Simulation summary

Formula  System  Functional  Remark  C_Q (e²qQ/h) of ¹⁷O [MHz]  EFG tensor asymmetry
InGaZnO4 (amorphous, low density, 5.24 g/cm³)  O atom (bonded to 2 Ga and 1 Zn; 2.96 Å from the defect) at an O vacancy (charge 0; the missing O was bonded to 2 Ga and 2 Zn; nearest metals Ga at 1.5 Å, Ga at 1.6 Å, Zn at 2.5 Å, Zn at 3.3 Å and Zn at 3.6 Å)  r2SCAN  such values missed their lab check; a learned potential made the glass  5.25  0.57